Simulation summary

## OH-terminated amorphous HfO2 (6.7 OH nm⁻²), reaction O-H* + HfCp(NMe2)3 → O-Hf(C5H5)(NMe2)2* + HNMe2 (HfCp(NMe2)3 = (cyclopentadienyl)tris(dimethylamido)hafnium) at a full inhibitor layer of butylphosphonic acid (bound by BuPO3H2 + OH* → PC4H10O3* + H2O; 3.3 per nm²), less one molecule per cell,, 1.19 nm² cell, gas at 10 Pa
transition-state theory on ωB97M-V//r²SCAN+rVV10 results
remark: not checked against measurements; from a constrained structure, not a true saddle; one patch of a glass that a learned potential made; with estimated vibrations
log10 of the site-normalised net rate (s⁻¹) at 150 °C, parallel reactions not considered: 4.1
log10 of the site-normalised net rate (s⁻¹) at 250 °C, parallel reactions not considered: 4.0
log10 of the site-normalised net rate (s⁻¹) at 350 °C, parallel reactions not considered: 2.8

## amorphous WO3 with 4.1 OH per nm² (a model of tungsten's native oxide), reaction O-H* + butanal → O-(butanal·H)*, 1.46 nm² cell, gas at 10 Pa
transition-state theory on ωB97M-V//r²SCAN+rVV10 results
remark: r2SCAN+rVV10 missed its lab check on sticking probabilities; one patch of a glass that a learned potential made; the product can fall back, so it assumes a further step that takes 1 s
log10 of the site-normalised net rate (s⁻¹) at 150 °C, parallel reactions not considered: -8.3
log10 of the site-normalised net rate (s⁻¹) at 250 °C, parallel reactions not considered: -9.6
log10 of the site-normalised net rate (s⁻¹) at 350 °C, parallel reactions not considered: -10.4
log10 of the site-normalised net rate (s⁻¹) at 450 °C, parallel reactions not considered: -11.0

## a-Si3N4 with 4.3 NH2/nm² and 4.3 NH/nm², reaction [C5H7O2]* + RuCpEt(CO)2 → [C5H7O2]Ru(C5H5)Et(CO)* + CO (RuCpEt(CO)2 = dicarbonyl(cyclopentadienyl)(ethyl)ruthenium) at a full inhibitor layer of acetylacetone (enol) (bound by Hacac + NH2* → C5H7O2* + NH3; 3.4 per nm²), 1.16 nm² cell, gas at 10 Pa
transition-state theory on r²SCAN+rVV10 results
remark: not checked against measurements; an unconfirmed saddle; its edge-sharing tetrahedra may be unusually reactive; one patch of a glass that a learned potential made; the slab has a lower form; with estimated vibrations
log10 of the site-normalised net rate (s⁻¹) at 150 °C, parallel reactions not considered: -22.2
log10 of the site-normalised net rate (s⁻¹) at 250 °C, parallel reactions not considered: -18.5
log10 of the site-normalised net rate (s⁻¹) at 350 °C, parallel reactions not considered: -15.9

## amorphous MoO3 with an OH density of 4.1 nm⁻², as a model of native Mo oxide, reaction O-H* + butanal → O-(butanal·H)*, 1.46 nm² cell, gas at 10 Pa
transition-state theory on optB88-vdW//r²SCAN+rVV10 results
remark: r2SCAN+rVV10 missed its lab check on sticking probabilities; an upper limit; from a constrained structure, not a true saddle; one patch of a glass that a learned potential made; the product can fall back, so it assumes a further step that takes 1 s; with estimated vibrations
log10 of the site-normalised net rate (s⁻¹) at 150 °C, parallel reactions not considered: -2.9
log10 of the site-normalised net rate (s⁻¹) at 250 °C, parallel reactions not considered: -5.1
log10 of the site-normalised net rate (s⁻¹) at 350 °C, parallel reactions not considered: -6.6
log10 of the site-normalised net rate (s⁻¹) at 450 °C, parallel reactions not considered: -7.7

## bare molybdenum(110), reaction MoO2Cl2 → MoO2Cl* + Cl* at a full inhibitor layer of acetylacetone (enol) (bound by Hacac → C5H7O2* + ½ H2; 3.3 per nm²), less one molecule per cell,, 1.54 nm² cell, gas at 10 Pa
transition-state theory on optB88-vdW//r²SCAN+rVV10 results
remark: not checked against measurements; from a constrained structure, not a true saddle; its electronic state is in doubt; the product can fall back, so it assumes a further step that takes 1 s; with estimated vibrations
log10 of the site-normalised net rate (s⁻¹) at 250 °C, parallel reactions not considered: -5.3
log10 of the site-normalised net rate (s⁻¹) at 400 °C, parallel reactions not considered: -4.1
log10 of the site-normalised net rate (s⁻¹) at 550 °C, parallel reactions not considered: -3.4

## AlN(0001) with θ(NH2) = 0.75 and θ(NH3) = 0.25 per top-layer Al atom, reaction N-H* + MoCp2H2 → N-MoH(C5H5)2* + H2 (MoCp2H2 = bis(cyclopentadienyl)dihydridomolybdenum), 1.00 nm² cell, gas at 10 Pa
transition-state theory on r²SCAN+rVV10 results
remark: this method missed its lab check on sticking probabilities; a higher saddle may lie on the way; an upper limit; other bonds change too; the polar slab has an unscreened field; with estimated vibrations
log10 of the site-normalised net rate (s⁻¹) at 150 °C, parallel reactions not considered: -35.6
log10 of the site-normalised net rate (s⁻¹) at 250 °C, parallel reactions not considered: -28.9
log10 of the site-normalised net rate (s⁻¹) at 350 °C, parallel reactions not considered: -24.3
log10 of the site-normalised net rate (s⁻¹) at 450 °C, parallel reactions not considered: -21.0

## bare copper(111), reaction Ru(EtCp)2 → Ru(EtCp)* + EtCp* (Ru(EtCp)2 = bis(ethylcyclopentadienyl)ruthenium) at a full inhibitor layer of 3-hexyne (bound by hexyne → C6H9* + ½ H2; 2.7 per nm²), 1.48 nm² cell, gas at 10 Pa
transition-state theory on optB88-vdW//r²SCAN+rVV10 results
remark: not checked against measurements; a surface atom is drawn up, over an unknown barrier; from a constrained structure, not a true saddle; the final products' energy is unknown; with estimated vibrations
log10 of the site-normalised net rate (s⁻¹) at 150 °C, parallel reactions not considered: -29.9
log10 of the site-normalised net rate (s⁻¹) at 250 °C, parallel reactions not considered: -24.3
log10 of the site-normalised net rate (s⁻¹) at 350 °C, parallel reactions not considered: -20.4

## amorphous Al2O3 with 7.2 OH per nm², reaction O-H* + MoO2Cl2 → O-MoO2Cl* + HCl at a full inhibitor layer of HCOOH (bound by HCOOH + OH* → CHO2* + H2O; 4.5 per nm²), 1.11 nm² cell, gas at 10 Pa
transition-state theory on HSE06-D3(BJ)//r²SCAN+rVV10 results
remark: not checked against measurements; an unconfirmed saddle; one patch of a glass that a learned potential made; the slab has a lower form; with estimated vibrations
log10 of the site-normalised net rate (s⁻¹) at 250 °C, parallel reactions not considered: -6.5
log10 of the site-normalised net rate (s⁻¹) at 400 °C, parallel reactions not considered: -5.2
log10 of the site-normalised net rate (s⁻¹) at 550 °C, parallel reactions not considered: -4.4